ordered Mg0.25Zn0.75O(010) slab [Amm2, no. 38], 11.9 Å film | GGA-PBE | electron affinity (EA): 5.82 eV
CoPt2Ni2(010) slab [Imm2, no. 44], 7.2 Å film | r²SCAN (remark: doubtful: it includes the strain energy of another functional's geometry) | E_surf: 2.14 J m⁻²
Ta2Ga3 [P4/m, no. 83] | LDA | N(E) within ~0.4 eV of E_F: 0.468 states/eV per atom
Mg5Au2Zn5 [Pm] | GGA-PBEsol | mass per unit volume: 6.548 g/cc | average nearest-neighbor distance: 2.741 Å | unit-cell edge length a: 5.294 Å | lattice parameter b: 3.002 Å | lattice parameter c: 13.44 Å | interaxial angle β in the conventional cell: 90.35 °
ordered GaTe0.5Se0.5 [P-3m1, no. 164], nanosheet, 3 layers | PBE+D3(BJ) (remark: doubtful) | VBM depth below vacuum: 4.83 eV
FeNiB2 [Amm2] | GGA-PBEsol | unit-cell edge length a: 2.990 Å | lattice parameter b: 2.855 Å | lattice parameter c: 7.272 Å
HfTiSi(001) slab [Cmcm, no. 63], 6.4 Å film | GGA-PBEsol | E_surf: 1.66 J m⁻²
AuAlV2O7 [C2, no. 5], W_V, 1 in 6 | GGA-PBEsol | unit-cell edge length a: 7.111 Å | lattice parameter b: 7.892 Å | lattice parameter c: 4.974 Å | average distance from the dopant site to its 4 nearest neighbors: 1.814 Å | relative variation of the volume per atom: 1.230 %